Calculated properties

PBEsol on HSE06 geometries run on c-silicon, substitutional Se (SeSi), charge +1, spin 1/2, about Td symmetry, nucleus: Si with 4 Si at 2.35 to 2.36 Å, 3.71 Å from the atom with the most spin, mean of 12 alike finished: Voronoi spin population of the atom = 0.009 electrons